Compound, Space group, System, Functional, Substitution energy E_sub [eV]
Cu6InO8, Fm-3m, "Pb substituting for In, 1 in 4", PBEsol, 1.49
SiO2, "Cc, no. 9", "Ge at the Si position (GeSi) (site 2 of 2), 1 out of 16", PBEsol, 3.76
V6MnCo, P4/mmm, "Ga substituting for Co, 1 in 4", MACE-MPA-0 (machine-learned potential), 0.16
WMoS2Se2, P-6m2, "Cr substituting for W (next to 6 S), 1 in 6", r2SCAN+rVV10, 0.97